Computed values

At the vdW-DF2 level, BiMe3 adsorbed on bare Cu(111) (molecular adsorbate, areal density 1.14 nm⁻²) shows a shortest Bi-Cu bond length between adsorbate and surface of 2.85 angstrom.